First-principles data

According to r²SCAN+U, AgCoF5 (C2/c) has a gravimetric heat capacity at constant volume (298 K) of 0.569 J/(g K).
According to r²SCAN, LiYF4 (I41/a) has a gravimetric heat capacity at constant volume (298 K) of 0.727 J/(g K).
According to r²SCAN, Mg7SiN6 (Ibam) has a gravimetric heat capacity at constant volume (298 K) of 0.887 J/(g K).
According to r²SCAN, Zn2SnSiN4 (Pmn21) has a gravimetric heat capacity at constant volume (298 K) of 0.415 J/(g K).
At the r²SCAN+rVV10 level, EuCsBr3 (Pnma, No. 62) shows a gravimetric heat capacity at constant volume (298 K) of 0.234 J/(g K).
At the r²SCAN level, Al5O3N3 (Pmm2, No. 25) shows a gravimetric heat capacity at constant volume (298 K) of 0.749 J/(g K).
According to r²SCAN, TiCuLa2S5 (Cmc21, No. 36) has a gravimetric heat capacity at constant volume (298 K) of 0.376 J/(g K).
At the r²SCAN+rVV10 level, Cs2MnSe2 (Ibam) shows a gravimetric heat capacity at constant volume (298 K) of 0.254 J/(g K).
At the r²SCAN level, SmCsO2 (P63/mmc, No. 194) shows a gravimetric heat capacity at constant volume (298 K) of 0.283 J/(g K).
At the r²SCAN level, CaScO(BO3) (Pnma) shows a gravimetric heat capacity at constant volume (298 K) of 0.744 J/(g K).
At the r²SCAN level, Pu2K2O7 (C2/c, No. 15) shows a gravimetric heat capacity at constant volume (298 K) of 0.338 J/(g K).
According to r²SCAN, BaBiO4B (Pnma, No. 62) has a gravimetric heat capacity at constant volume (298 K) of 0.303 J/(g K).
According to r²SCAN, CaSnV2O8 (C2/m) has a gravimetric heat capacity at constant volume (298 K) of 0.561 J/(g K).
According to r²SCAN+rVV10, MgCa5Se6 (C2/m, No. 12) has a gravimetric heat capacity at constant volume (298 K) of 0.407 J/(g K).
According to r²SCAN+rVV10, ThSrBr6 (Pmma, No. 51) has a gravimetric heat capacity at constant volume (298 K) of 0.243 J/(g K).
According to r²SCAN, monoclinic NbAlO4 (C2/m, No. 12) has a gravimetric heat capacity at constant volume (298 K) of 0.570 J/(g K).
According to r²SCAN+U, Co2BaSi2O7 (C2/c, No. 15) has a gravimetric heat capacity at constant volume (298 K) of 0.499 J/(g K).
According to r²SCAN+rVV10, defect chalcopyrite Ga2ZnTe4 (I-4, No. 82) has a gravimetric heat capacity at constant volume (298 K) of 0.235 J/(g K).
At the r²SCAN level, AuAgF6 (P312, No. 149) shows a gravimetric heat capacity at constant volume (298 K) of 0.409 J/(g K).
According to r²SCAN+rVV10, SrHI (P4/nmm) has a gravimetric heat capacity at constant volume (298 K) of 0.262 J/(g K).
According to r²SCAN, ZnS (P3m1, No. 156) has a gravimetric heat capacity at constant volume (298 K) of 0.461 J/(g K).
At the r²SCAN level, CuSrSF (P4/nmm, No. 129) shows a gravimetric heat capacity at constant volume (298 K) of 0.458 J/(g K).
According to r²SCAN, Zn2AsO5H (P-1, No. 2) has a gravimetric heat capacity at constant volume (298 K) of 0.544 J/(g K).
At the r²SCAN+rVV10 level, NaH6TeO6F (R3, No. 146) shows a gravimetric heat capacity at constant volume (298 K) of 0.728 J/(g K).
At the r²SCAN+U level, LaCuFeO6 (P1, No. 1) shows a gravimetric heat capacity at constant volume (298 K) of 0.498 J/(g K).
According to r²SCAN, Rb2SrP2O7 (C2/c) has a gravimetric heat capacity at constant volume (298 K) of 0.495 J/(g K).
According to r²SCAN+U, NiMg3O4 (Pm-3m, No. 221) has a gravimetric heat capacity at constant volume (298 K) of 0.768 J/(g K).
At the r²SCAN level, LaBiO2Te (I4mm) shows a gravimetric heat capacity at constant volume (298 K) of 0.222 J/(g K).
At the r²SCAN level, orthorhombic inverse perovskite Ca3GeO (Pnma, No. 62) shows a gravimetric heat capacity at constant volume (298 K) of 0.543 J/(g K).
According to r²SCAN+U, Mg14CoVO16 (P4/mmm) has a gravimetric heat capacity at constant volume (298 K) of 0.841 J/(g K).
According to r²SCAN+U, W3Ca2O8 (Cm, No. 8) has a gravimetric heat capacity at constant volume (298 K) of 0.321 J/(g K).
According to r²SCAN, Bi2LaLi3 (P-3m1, No. 164) has a gravimetric heat capacity at constant volume (298 K) of 0.239 J/(g K).